| crystal | space group | method | result |
|---|---|---|---|
| KSnGeH | R3m | r2SCAN | density 3.70 g/cm3; decomposition energy (negative if stable) 16 meV per atom; cohesive energy 2.77 eV/atom |
| Sr3SbI3 | Pm-3m | r2SCAN | ε_elec from r2SCAN 4.90 |